DFT (PBEsol) run on Mo in Im-3m, randomly placed Ar atoms on Mo sites, 6.0 per 100 lattice sites finished: shortest distance from Ar to the nearest Ar = 2.56 Å, shortest distance from Ar to the nearest Mo = 2.41 Å, shortest distance from Mo to the nearest Mo = 2.40 Å